Simulation summary

According to G0W0 from r²SCAN + r²SCAN relaxation energies, substitutional boron on the tin site in rutile tin(IV) oxide (space group P4₂/mnm) (remark: the host's gap may be too narrow; the carriers probably lie mostly on the host's atoms; not converged with the cell's size; not checked against measurements) has a (3+/2+) defect level above the top of the valence band of 0.64 eV. According to HISS, a vacancy of O in Si2N2O (space group Cmc21) (net spin 0 μB at charge 0 and 1 μB at charge -1) (remark: this method missed its lab check) has a (0/-) defect level above the top of the valence band of 6.40 eV and a (0/-) defect level below the bottom of the conduction band of 1.03 eV. According to G0W0 from r²SCAN + r²SCAN relaxation energies, substitutional molybdenum on the silicon site in hafnon (hafnium(IV) silicate) (remark: less sure for a partly filled d or f shell; the host's gap may be too narrow; not converged with the cell's size; not checked against measurements) has a (2+/+) defect level above the top of the valence band of 3.19 eV. According to r²SCAN with HSE06 band edges, substitutional chromium on the aluminum site in alpha-aluminum(III) oxide (remark: less sure for a partly filled d or f shell; an unsure finite-size correction; the carriers may be the host's own; a charge may not be stable; the host's gap may be too narrow; this method missed its lab check) has a (3+/2+) defect level above the top of the valence band of 0.35 eV and a (3+/2+) defect level below the bottom of the conduction band of 7.75 eV. According to r²SCAN with HSE06 band edges, substitutional tantalum on the carbon site in β-carborundum (remark: spin-orbit coupling matters here, and is left out; less sure for a partly filled d or f shell; a charge may not be stable) has a (2+/+) defect level above the top of the valence band of 0.92 eV and a (2+/+) defect level below the bottom of the conduction band of 1.31 eV. According to DFT-HSE06, substitutional sodium on the boron site in cubic boron nitride (space group F-43m) (remark: the host's gap may be too narrow) has a (-/2-) defect level above the top of the valence band of 2.29 eV and a (-/2-) defect level below the bottom of the conduction band of 3.50 eV. According to DD-RSH-CAM, As on Hf's site in HfZrO4 (space group P21) (an ordered alloy) (remark: this method missed its lab check) has a (+/-) defect level above the top of the valence band of 3.28 eV and a (+/-) defect level below the bottom of the conduction band of 3.46 eV. According to r²SCAN with HSE06 band edges, substitutional silicon on the hafnium site in m-hafnium(IV) oxide (remark: the host's gap may be too narrow) has a (-/2-) defect level above the top of the valence band of 4.93 eV and a (-/2-) defect level below the bottom of the conduction band of 0.75 eV. At the DFT-HSE06 level, substitutional carbon on the oxygen site in alpha-quartz silicon(IV) oxide (space group P3₂21) (total magnetic moment 2 μB for q = 0 and 1 μB for q = -1) shows a (0/-) defect level above the top of the valence band of 5.11 eV and a (0/-) defect level below the bottom of the conduction band of 2.71 eV. At the G0W0 from r²SCAN + r²SCAN+rVV10 relaxation energies level, substitutional carbon on the tellurium site in tellurobismuthite (dibismuth tritelluride) (occupying the 6c position, with site-to-neighbor distances to 3 Bi and 2 Te averaging 3.36 Å) (remark: spin-orbit coupling matters here, and is left out; not converged with the cell's size; not checked against measurements) shows a (-/2-) defect level above the top of the valence band of 0.35 eV. At the DFT-HSE06 level, a magnesium monovacancy neighboring a magnesium monovacancy in cubic magnesium monoxide (space group Fm-3m) (charge-state-specific ground-state geometry) (remark: the pair may not be bound; not checked against measurements) shows a (2-/3-) defect level above the top of the valence band of 2.03 eV. At the DD-r²SCAN level, a gallium monovacancy in zincblende gallium monoarsenide (total magnetic moment 3 μB for q = 0 and 2 μB for q = -1) (remark: the spin is unsure) shows a (0/-) defect level above the top of the valence band of 0.23 eV and a (0/-) defect level below the bottom of the conduction band of 1.12 eV.